Calculated properties

According to r²SCAN, a (010) slab of FeNiB (Ima2) (t_film = 7.5 Å) has a magnetization M of 0.9 μ_B/atom. At the PBEsol level, a (110) slab of FeCo₂Ni (P4/mmm) (t_film = 6.9 Å) shows a magnetization M of 1.7 μ_B/atom. According to WC, Hg₂Ba₄CoCuO₈ (I4/mmm) has a magnetization M of 0.1 μ_B/atom. According to HSEsol, CdI2-type VTe₂ has a magnetization M of 0.4 μ_B/atom. At the PBE level, a (11-20) slab of MnNiAl (P6₃/mmc) (t_film = 6.2 Å) shows a magnetization M of 1.2 μ_B/atom. According to LDA, a 2D form of ScVTe₁₀ (Amm2) (1L nanosheet) has a magnetization M of 0.1 μ_B/atom. According to PBE, bcc Fe (Im-3m) has a magnetization M of 2.2 μ_B/atom. Measurements on it find a saturation moment per atom of 2.2 μB (bcc, 0 K). At the r²SCAN level, a (110) slab of L10 PdNi (t_film = 9.4 Å) shows a magnetization M of 0.6 μ_B/atom. According to AM05, a (100) slab of TiVO₄ (Cmmm) (t_film = 9.8 Å) has a magnetization M of 0.2 μ_B/atom. At the LDA level, Mg₂CeLa (Fm-3m) shows a magnetization M of 0.2 μ_B/atom. At the LDA level, a (101) slab of L10 CoPt (t_film = 10.9 Å) shows a magnetization M of 1.2 μ_B/atom. At the r²SCAN level, the (010) surface of WMn (Cmm2) (4.2 Å film) shows a magnetization M of 1.2 μ_B/atom. According to PBEsol, a (001) slab of rutile VO₂ (t_film = 5.7 Å) has a magnetization M of 0.3 μ_B/atom. At the PBEsol level, Ni (Fm-3m) shows a magnetization M of 0.6 μ_B/atom. Experiment gives it a saturation moment per atom of 0.616 μB (extrapolated to 0 K). According to PBEsol, a (11-20) slab of CoAg (P-6m2) (t_film = 6.7 Å) has a magnetization M of 0.8 μ_B/atom. According to PBE, a (0001) film of Co (about 12 Å thick, with Pd for the outermost Co) has a magnetization M of 1.2 μ_B/atom.